DFT results

B4 ZnO, Sn-H pair (Sn_Zn–H_i), in the q = +1 charge state | DFT (r2SCAN) (remark: such values missed their lab check, which had only other elements) | ΔEB(Zn 2p) relative to the perfect crystal (initial state, mean of 2 atoms 2.1 Å from the defect centre) 0.79 eV | initial-state Zn 2p BE shift vs. pristine bulk (one atom, 2.2 Å from defect center) 0.73 eV | initial-state Zn 2p BE shift vs. pristine bulk (one atom, 3.3 Å from defect center) 0.64 eV | ΔEB(Zn 2p) relative to the perfect crystal (initial state, mean of 3 atoms 3.8 Å from the defect centre) 0.42 eV
monoclinic InGaZnO4 (#10), Mg-H pair (Mg_Zn–H_i), row-ordered Ga/Zn, charge state +1 | DFT (r2SCAN) (remark: such values missed their lab check, which had only other elements) | initial-state Zn 2p BE shift vs. pristine bulk (one atom, 4.2 Å from defect center) 0.23 eV | initial-state Ga 2p BE shift vs. pristine bulk (one atom, 4.2 Å from defect center) 0.21 eV